Simulation summary

Task: estimate the DFT-LDA result for a HfSSe/HfSe2 van der Waals bilayer in AbC BcA stacking, upper HfSSe layer with Se facing HfSe2, S facing vacuum and Hf in between (sites lettered from the bottom, anions in capitals, strained to a common lattice) (remark: not checked against measurements; rough, as the gap is nearly or fully closed).
Answer: total energy referenced to the AbC AbC stacking order 45.19 meV per unit cell, vertical separation between the closest atomic planes of neighboring layers 3.085 angstrom, Δφ (electrostatic potential in vacuum, above minus below) 56.9 mV, interlayer shear frequency ωS in the rigid-layer model 7.8 cm^-1 and wavenumber of the rigid-layer breathing mode 27.9 cm^-1

Task: estimate the rev-vdW-DF2 result for the SnSSe/SnSe2 heterobilayer (SnSSe on top, ordered Se-Sn-S from the bottom) at the midpoint between the AbC AbC and AbC BcA stackings (sites lettered from the bottom, anions in capitals, strained to a common lattice) (remark: not checked against measurements; sensitive to the choice of valence shells).
Answer: total energy referenced to the AbC AbC stacking order 31.76 meV per unit cell and vertical separation between the closest atomic planes of neighboring layers 3.164 angstrom

Task: estimate the HSE06-D3(BJ) on r²SCAN+rVV10 geometries result for a SnSSe/ZrS2 van der Waals bilayer in AbC BcA stacking, upper SnSSe layer with Se facing ZrS2, S facing vacuum and Sn in between (sites lettered from the bottom, anions in capitals, strained to a common lattice) (remark: not checked against measurements; sensitive to the layer spacing, which this method didn't relax).
Answer: total energy referenced to the AbC AbC stacking order 20.63 meV per unit cell

Task: estimate the rev-vdW-DF2 result for the HfSSe/SnS2 heterobilayer (HfSSe on top, ordered S-Hf-Se from the bottom) at the midpoint between the AbC AbC and AbC BcA stackings (sites lettered from the bottom, anions in capitals, strained to a common lattice) (remark: not checked against measurements; sensitive to the choice of valence shells).
Answer: total energy referenced to the AbC AbC stacking order 23.09 meV per unit cell and vertical separation between the closest atomic planes of neighboring layers 3.093 angstrom

Q: What does rev-vdW-DF2 give for a parallel bilayer of CaI2 in AbC CaB stacking (sites lettered from the bottom, anions in capitals) (remark: not checked against measurements; sensitive to the choice of valence shells)?
A: The total energy referenced to the AbC AbC stacking order is 74.72 meV per unit cell and the vertical separation between the closest atomic planes of neighboring layers is 4.163 angstrom.

Q: What does r²SCAN+rVV10 give for a bilayer of PtSSe (S-Pt-Se from the bottom) on PtS2 with its upper layer shifted 5/12 of the cell's long diagonal from AbC CaB stacking (sites lettered from the bottom, anions in capitals, strained to a common lattice, AbC AbC is at 1/3) (remark: not checked against measurements)?
A: The total energy referenced to the AbC AbC stacking order is 23.56 meV per unit cell, the vertical separation between the closest atomic planes of neighboring layers is 2.871 angstrom and the Δφ (electrostatic potential in vacuum, above minus below) is 704.7 mV.

Q: What does rev-vdW-DF2 give for a parallel bilayer of CdCl2 in AbC CaB stacking (sites lettered from the bottom, anions in capitals) (remark: not checked against measurements)?
A: The total energy referenced to the AbC AbC stacking order is 57.28 meV per unit cell and the vertical separation between the closest atomic planes of neighboring layers is 3.605 angstrom.

Task: estimate the DFT-LDA result for a bilayer of SnSSe (Se-Sn-S from the bottom) on SnSSe (S-Sn-Se from the bottom) in AbC CaB stacking (sites lettered from the bottom, anions in capitals) (remark: not checked against measurements).
Answer: total energy referenced to the AbC AbC stacking order 88.20 meV per unit cell and vertical separation between the closest atomic planes of neighboring layers 3.686 angstrom

Task: estimate the r²SCAN+rVV10 result for a bilayer of BiTeCl (Cl-Bi-Te from the bottom) on BiTeCl (Te-Bi-Cl from the bottom) in AbC CaB stacking (sites lettered from the bottom, anions in capitals) (remark: not checked against measurements).
Answer: total energy referenced to the AbC AbC stacking order 82.14 meV per unit cell and vertical separation between the closest atomic planes of neighboring layers 3.614 angstrom

Q: What does optB86b-vdW give for a bilayer of BiTeBr (Br-Bi-Te from the bottom) on BiTeBr (Te-Bi-Br from the bottom) in AbC BcA stacking (sites lettered from the bottom, anions in capitals) (remark: not checked against measurements; sensitive to the choice of valence shells)?
A: The total energy referenced to the AbC AbC stacking order is 2.45 meV per unit cell and the vertical separation between the closest atomic planes of neighboring layers is 2.970 angstrom.

Q: What does HSE06-D3(BJ) on r²SCAN+rVV10 geometries give for a parallel bilayer of MgBr2 midway between AbC AbC and AbC BcA stacking (sites lettered from the bottom, anions in capitals) (remark: not checked against measurements; sensitive to the layer spacing, which this method didn't relax)?
A: The total energy referenced to the AbC AbC stacking order is 14.82 meV per unit cell.

Q: What does DFT-LDA give for a parallel bilayer of CdI2-type ZnBr2 on ZrS2 midway between AbC AbC and AbC BcA stacking (sites lettered from the bottom, anions in capitals, strained to a common lattice) (remark: not checked against measurements)?
A: The total energy referenced to the AbC AbC stacking order is 18.64 meV per unit cell, the vertical separation between the closest atomic planes of neighboring layers is 3.098 angstrom and the Δφ (electrostatic potential in vacuum, above minus below) is 129.2 mV.